First-principles data

Formula & Space group & System & Functional & Remark & Result \\
\hline
dissociation of SnOI2⁻ into SnOI and I⁻ in the gas phase & - & - & ωB97M-V//ωB97X-D3(BJ) & not checked against measurements & dissociation energy at 0 K 1.75 eV \\
gas-phase reaction SnCl2(AsH3) → SnCl2 + AsH3 & - & - & a collision-limit estimate on ωB97M(2)//PBE0-D3(BJ) & not checked against measurements; at the collision or kT/h limit & log10 of an upper bound on the high-pressure rate constant in s⁻¹ (300 °C) 13.1 \\
R3m InGaZnO4 with 11.1% of the In atoms replaced by W (1.4×10²¹ cm⁻³) & - & host crystal with unmixed Ga and Zn layers at its undoped r2SCAN lattice constants, regularly spaced neutral dopants on sites with mirror symmetry only, without spin-orbit effects & HSE06 on r2SCAN geometries & this method missed its lab check; dopant states pin the Fermi level, so the carrier count is an estimate & Fermi level above the valence band edge 3.535 eV; rise of the absorption edge 0.541 eV \\
the gas-phase dissociation AlCl2(OPh) → AlCl(OPh) + Cl & - & - & ωB97M-V//ωB97X-D3(BJ) & not checked against measurements & bond dissociation energy at 0 K 5.09 eV \\
amorphous InGaZnO4 of low density (4.75 g/cm³) & - & O atom (bonded to 1 In, 1 Ga and 2 Zn at 1.90 to 2.29 Å), defect-free, quenched sample 8 & HSE06 on r2SCAN geometries & such values missed their lab check; a learned potential made the glass & quadrupole coupling C_Q of ¹⁷O -2.46 MHz \\
the gas-phase reaction WF6(thf) → WF6 + THF & - & thf: tetrahydrofuran & ωB97M(2)//PBE0-D3(BJ) & this method missed its lab check & bond dissociation enthalpy at 298 K 22.9 kJ/mol \\
isolated neutral Co–I atom pair & - & lowest electronic state found, relative to the separated-atom limit & scalar-relativistic r2SCAN & not checked against measurements; r2SCAN's free Co atom has a configuration that isn't the lowest in CCSD(T) & interaction energy (1 Å apart) 156.9 eV; interaction energy (1.1 Å apart) 97.78 eV; interaction energy (1.2 Å apart) 62.94 eV; interaction energy (1.3 Å apart) 39.94 eV; interaction energy (1.4 Å apart) 24.85 eV; interaction energy (1.5 Å apart) 15.06 eV \\
silanol-terminated SiO2 (α-cristobalite, (101) face) with 4.9 single ≡Si–OH sites per nm² & - & C atom (in C16H41N4Nb; bonded to 3 H and C; one of 9 alike) of reacted Nb(NtBu)(NEt2)3 (turned into C16H41N4Nb (with H2 from the slab, on O)), adsorption density 0.61 nm⁻² & PBEsol ΔSCF on r2SCAN+rVV10 geometries & its lab check passed, but had no case like this; other products may be lower & core-level C 1s binding energy (from the vacuum level of the adsorbate-free surface, calibrated to one measured line) 290.57 eV \\
O⁻ + RuCl4⁺ ion-pair channel of gas-phase RuOCl4 under electron impact & - & - & B2GP-PLYP-D3(BJ)//ωB97X-D3(BJ) & not checked against measurements & thermochemical threshold energy at 0 K 11.82 eV \\
TaSi2 & P6222 & Si vacancy at the stacking fault on (0001), with a shift of 1/6[2-1-10] & r2SCAN & not checked against measurements & segregation energy (on the site nearest the fault plane, negative if bound) 0.086 eV \\
O interstitial in amorphous In-Ga-Zn-O (In:Ga:Zn = 1:3:6) & - & at a site where it rests at charge 0 as a peroxide ion, with O bonded to Zn at 1.97 Å, In at 2.19 Å, and O bonded to Ga at 1.86 Å, Zn at 2.13 Å, Zn at 2.23 Å, Fermi level at the conduction band minimum, against ½O2 & HSE06 (relaxed in HSE06) & a learned potential made the glass; not checked against measurements, and a related check on crystals missed; one site in one model & formation energy (charge 0) 0.39 eV; formation energy (charge -2) -2.14 eV \\
clean (100) facet of Cu & - & reaction aniline → NHPh* + H* (by N-H scission), cell footprint 1.01 nm² & r2SCAN+rVV10 & - & Bader charge of the reacting Cu atom at the transition state 0.10 e; Bader charge of the reacting N atom at the transition state -1.10 e; Bader charge of the reacting H atom at the transition state -0.05 e \\
SiMe4 adsorbed on Ge(100)-(2×1), with one Cl on each dimer atom & - & molecular adsorption, coverage 0.78 nm⁻² & r2SCAN+rVV10 & - & net Bader charge on the adsorbate 0.01 e; vacuum level shift on adsorption -0.02 eV \\
AlN & - & point defect Zn_Al, ground-state structure at each charge state q & HSE06 & not checked against measurements & lowest principal value of the elastic dipole (positive if it expands the crystal) (charge -1, Fermi level at the valence band top) 0.0 eV; middle principal value of the elastic dipole (positive if it expands the crystal) (charge -1, Fermi level at the valence band top) 9.0 eV; highest principal value of the elastic dipole (positive if it expands the crystal) (charge -1, Fermi level at the valence band top) 9.0 eV \\
RhF5 & P21/c & - & r2SCAN+rVV10//rev-vdW-DF2 & open d shells are described poorly without a U; only collinear orders in a small cell were searched & net magnetic moment per formula unit 2 μB; largest atomic moment 1.18 μB \\
zincblende SiC & - & point defect Au_i & DD-RSH-CAM & a lower state may be missing; this method missed its lab check & highest stable charge 1 e; lowest stable charge 0.00 e \\
antipolar o-HfO2 (Pbca) with uncompensated V_O on 1.56% of O sites & - & Hf32O63 supercell in its lowest-energy orientation, clamped to the +2% biaxially strained (111) plane of the polar phase & HSE06 on r2SCAN+rVV10 geometries & not checked against measurements & theoretical band gap (counting any defect levels) 2.59 eV \\
amorphous In-Ga-Zn oxide (In:Ga:Zn = 2:1:2) & - & O atom (bonded to 2 In and 2 Ga; 2.94 Å from the defect) at an O vacancy holding two H (charge +2; as one H on metal and a hydroxyl; the missing O was bonded to 1 In, 1 Ga and 2 Zn; nearest metals Zn at 1.8 Å, Zn at 2.0 Å, Ga at 2.2 Å, In at 2.9 Å and Zn at 3.3 Å) & r2SCAN & such values missed their lab check; a learned potential made the glass; the sign means little, as η is near 1 & quadrupole coupling C_Q of ¹⁷O -1.22 MHz; field-gradient asymmetry η 0.93 \\
corundum (Al2O3) & - & point defect Rh_i, total magnetization (μB): 0 for q = +3, 1 for q = +2, metastable minimum for q = +2 & HSE06 & from an extrapolated curve; such barriers missed their lab check, and real ones can be far lower & classical capture barrier from the configuration-coordinate curves (electron capture at charge +3) 1.30 eV \\
C-doped Σ5 (210)[001] symmetric tilt grain boundary in fcc Ir & - & interstitial occupancy, solute areal density of 3.03×10¹⁴ cm⁻² & r2SCAN + Landauer transport & this method missed its lab check on pure metals' clean boundaries; may not be converged & specific resistance added to the clean boundary's 0.038 fΩ m²; specific resistance 0.494 fΩ m²; mean electron reflection probability 50.3 %; Landauer conductance per area 1.018 ×10¹⁵ S/m² \\
rutile-phase TiO2 containing 1 Zn in place of Ti and 2 F in place of O per 8 formula units & - & lowest-energy configuration found, zero stress, space group C2/m, axes of the ideal rutile cell with a ≤ b & PBEsol on r2SCAN+rVV10 geometries & not checked against measurements & mean Born effective charge of Ti along a 5.67 e; mean Born effective charge of Ti along b 5.67 e; mean Born effective charge of Ti along c 7.02 e; mean Born effective charge of Zn along a 2.65 e; mean Born effective charge of Zn along b 2.65 e; mean Born effective charge of Zn along c 2.78 e \\
β-Si3N4(0001) with 6.0 surface NH2 and 6.0 surface NH species per square nanometre & - & reaction N-H* + AlCl3 → N-AlCl2* + HCl (first ligand exchange), cell cross-section 1.50 nm² parallel to the surface & transition-state theory on rev-vdW-DF2//r2SCAN+rVV10 & r2SCAN+rVV10 missed its lab check on barriers; the products lie above the transition state; the saddle may be that of another motion & log10 of the rate constant of crossing the barrier in s⁻¹ (from the adsorbed state, 100 °C) -3.6; log10 of the rate constant of crossing the barrier in s⁻¹ (from the adsorbed state, 200 °C) -0.1; log10 of the rate constant of crossing the barrier in s⁻¹ (from the adsorbed state, 300 °C) 2.2; log10 of the rate constant of crossing the barrier in s⁻¹ (from the adsorbed state, 400 °C) 3.9 \\
W_Nb in NbSi2(10-12) (Si-terminated, site depth 3.3 Å) & - & - & r2SCAN+rVV10 on rescaled rev-vdW-DF2 geometries & the same calculation in rev-vdW-DF2 missed its lab check on pure metals & substitution energy (W taken from solid W, Nb returned to solid Nb) 0.78 eV; segregation energy (from the like site 4.1 Å deep, negative if this site is favored) -0.02 eV \\
isolated neutral B–Rb atom pair & - & lowest electronic state found, relative to the separated-atom limit & scalar-relativistic ωB97M-V & not checked against measurements & interaction energy (0.125 Å apart) 8776.8 eV; interaction energy (0.15 Å apart) 6333.7 eV; interaction energy (0.2 Å apart) 3651.1 eV; interaction energy (0.25 Å apart) 2346.0 eV; interaction energy (0.3 Å apart) 1618.4 eV; interaction energy (0.35 Å apart) 1138.7 eV \\
the asymmetric 48.2° grain boundary (5 -7 1)/(-1 -1 1) (Σ15) in fluorite PtAl2 & - & - & PBEsol with spin–orbit coupling + Landauer transport & the same calculation in r2SCAN missed its lab check on pure metals' clean boundaries; a form of nearly equal energy has another resistance & specific resistance 1.10 fΩ m²; mean electron reflection probability (incident from the (5 -7 1) grain) 48.3 %; mean electron reflection probability (incident from the (-1 -1 1) grain) 50.1 %; Landauer conductance per area 0.4461 ×10¹⁵ S/m² \\
isolated neutral K–Ru atom pair & - & lowest state found, head-on (180° c.m. scattering), c.m. energies & scalar-relativistic MP2 & not checked against measurements; less sure, as one determinant describes the pair poorly & distance of closest approach (at 1 eV) 1.991 Å; distance of closest approach (at 3 eV) 1.752 Å \\
CH3C(CH2)N on the mixed cobalt/silicon-terminated CoSi (100) surface & - & - & rev-vdW-DF2 & - & shortest bond from adsorbate C to surface Co 2.06 Å; shortest bond from adsorbate N to surface Si 1.77 Å; shortest bond from adsorbate N to surface Co 1.99 Å; longest C-H bond length within the adsorbate 1.11 Å; C-C bond length within the adsorbate 1.49 Å; C-N bond length within the adsorbate 1.31 Å \\
monoclinic Ga2O3 & - & point defect As_Ga, 1×10²⁰ defects per cm³ on octahedral gallium sites, each of charge +2, ignoring scattering by free electrons and holes, mean over crystal directions & PBEsol (partly with r2SCAN force constants) + T-matrix and Boltzmann transport & the same calculation in r2SCAN missed its lab check on dopants that give free carriers; the defect's scattering is probably a little low & lattice thermal conductivity at 300 K (free paths limited by boundaries to 20 nm) 5.39 W/(m K); lattice thermal conductivity at 300 K (free paths limited by boundaries to 100 nm) 8.67 W/(m K); lattice thermal conductivity at 300 K (free paths limited by boundaries to 1000 nm) 13.1 W/(m K) \\
wurtzite GaN with a gallium vacancy at a 180° domain wall on the (10-10) plane & - & IDB* (zigzag) domain wall, total defect charge q = -3, one per 99 Å² of wall area, no bowing or kinks during wall motion & r2SCAN on r2SCAN+rVV10 geometries & not checked against measurements; uncorrected for its images' field, which can attract the wall & barrier for the wall to step through the defect (easier direction) 2.056 eV; barrier for the wall to step through the defect (harder direction) 3.009 eV; highest overall climb for the wall to pass the defect (easier direction) 4.090 eV; highest overall climb for the wall to pass the defect (harder direction) 4.161 eV \\
HfZrO4 & Pc, #7 & V_O–N_O center, polar orthorhombic phase, Hf and Zr in alternate (001) planes, charge +1, on the O site with 2 Hf at 2.04 to 2.13 Å and 1 Zr at 2.17 Å and the O site with 2 Hf at 2.13 to 2.25 Å and 2 Zr at 2.13 to 2.26 Å, atom: N with 2 Hf at 2.06 to 2.26 Å, 2 Zr at 2.13 to 2.23 Å and 3 O at 2.59 to 2.67 Å, part of the defect & HSE06 ΔSCF on r2SCAN geometries & such values missed their lab check & core-level N 1s binding-energy shift (relative to N on O's site at charge -1) 0.72 eV \\
splitting of Ti(NH2)(HI)* into Ti(NH2)* + HI* on the mixed nitrogen/titanium-terminated TiN(100) surface & - & - & r2SCAN+rVV10//rev-vdW-DF2 & the same calculation in rev-vdW-DF2 missed its lab check; the top lies below the separated reactants or products & activation barrier from the adsorbed reactant 0.48 eV \\
H-covered Si(001)-2×1, strained by +1.5% in its plane & - & reaction Si2H6(g) + H* → SiH3* + SiH4(g) (exchange with a surface group; the molecule's Si atom gives one of its own H atoms to the leaving group, and takes the surface's) at a surface Si atom, cell cross-section 2.44 nm² parallel to the surface & HSE06-D3(BJ)//r2SCAN+rVV10 & not checked against measurements & activation barrier (from the adsorbed state) 1.89 eV; transition-state energy (relative to the separated reactants) 1.35 eV; reverse barrier (from an intermediate) 1.96 eV; overall barrier (largest rise from any state to a later one, desorption included) 1.89 eV \\